Calculated properties

crystal	space group	case	functional	remark	result
F8InPd2	C2/m, #12	ε = +1% along [010], all other strain components zero	optB88-vdW	-	electronic density of states near the Fermi level (within about 0.4 eV) 0.242 states/eV per atom
AlGaSe5	I-4, #82	-	vdW-DF-C09	without LO-TO splitting	highest Γ-point phonon frequency 368 1/cm
MoNi6Zn	P4/mmm	-	LDA	doubtful: the average over energy may be far from the value at the Fermi level itself, and can even change the other way	electronic density of states near the Fermi level (within about 0.2 eV) 0.423 states/eV per atom
Al	I4/mmm, #139	-	r2SCAN	doubtful	average Fermi velocity 15.30 10⁵ m/s
Cr5Ti	C2/m, #12	-2.4% equibiaxial strain in (010)	r2SCAN	-	minimum optical phonon frequency ω_min at the Γ point (imaginary modes negative) 226.9 1/cm
AlHKSb	R3m, #160	-	PBEsol	-	calculated electronic band gap 1.68 eV
HfPbSe3Te	P3m1, #156	+2.4% equibiaxial strain in (0001)	r2SCAN+D3(BJ)	-	strain along the (0001) plane normal -2.048 %
β-P2W	-	-1% equibiaxial strain in (100)	PBEsol	-	electronic density of states near the Fermi level (within about 0.2 eV) 0.184 states/eV per atom; E_strain 4.056 meV atom⁻¹; avg. in-plane stress (+ = tension) -4.552 GPa
AuLaSi	Pmmm, #47	fixed LaZnSi cell	r2SCAN	-	electrical resistivity at 300 K 37.7 μΩ·cm
Zn2Hg2SSe2Te	Pmm2	-	PBEsol	-	formation enthalpy -0.38 eV per atom
P4W	C2/c, #15	-	r2SCAN	doubtful	electrical resistivity at 300 K 39.3 μΩ·cm
Ag4V	C2/m, #12	-	r2SCAN	-	incompressibility 104 GPa
CdHg4Se2Te3	Imm2, #44	+1% equibiaxial strain in (010)	PBEsol	-	minimum optical phonon frequency ω_min at the Γ point (imaginary modes negative) 17.99 1/cm
ordered Hf0.25Zr0.75S2	Pm, #6	-	PET-MAD-S 1.6+D3(BJ) (machine-learned potential)	-	formation enthalpy -1.89 eV per atom
ordered InAs0.25P0.75	Pm-3m, #221	+2% [110] uniaxial strain	LDA (VWN)	-	electronic density of states near the Fermi level (within about 0.2 eV) 0.584 states/eV per atom
B2C2Sr	I4/mcm, #140	-	r2SCAN	-	directionally averaged hole effective mass (harmonic mean) 0.513 m₀